First-principles data

amorphous SiO2 with a surface OH density of 4.1 nm⁻², N atom (in a molecule with no bond to the surface; bonded to H, N and C) of intact adsorbed benzotriazole, adsorption density 0.69 nm⁻² by r²SCAN+rVV10 (remark: one small patch, and a learned potential made the glass; the surface is metastable, as it has a lower form) -> d(N–H) 1.01 Å, d(N–N) 1.34 Å, d(N–C) 1.36 Å, height above the topmost non-hydrogen atom of the adsorbate-free surface -0.8 Å
amorphous-phase HfO2, reaction Hf-O + H2O → Hf-OH + H-O of one molecule with one Hf-O bond, for a single typical 2.2 Å bond, target Hf 6-fold coordinated by O, leaving O 4-fold by Hf at 99°, 102° and 105° to the bond by PBE0-D3(BJ) on r²SCAN+rVV10 geometries (remark: a learned potential made the glass; the attacked bond doesn't fully break; a higher saddle may lie on the way) -> calculated HOMO–LUMO gap of the transition-state cell at Γ 5.81 eV